{"compound": "FeB-type YPt", "space_group": "Pnma", "method": "DFT (r2SCAN)", "calculated energy gap [eV]": 0.0}
{"compound": "Ag4SiO5", "space_group": "I-4", "method": "DFT (r2SCAN)", "calculated energy gap [eV]": 0.0}
{"compound": "AgCuAl2O4", "space_group": "P-6m2", "method": "hybrid DFT (HSE06)", "calculated energy gap [eV]": 2.4}
{"compound": "Sr2Bi2O7", "space_group": "Imma", "method": "hybrid DFT (HSE06)", "calculated energy gap [eV]": 1.8}